With r²SCAN+rVV10, we obtain for a top Y atom (originally bonded to 5 O) carrying 3 Cl and 1 py (the surface has 3 H on its O atoms; py = pyridine) on bare bixbyite Y2O3(111) surface (1.94 nm² cell) (remark: a state may be metastable) a Bader charge of the Y atom of 2.19 e, a total Bader charge of the ligands of -2.40 e, an outward displacement of the Y atom of 0.79 Å and a length of the Y atom's shortest bond to the surface of 2.15 Å.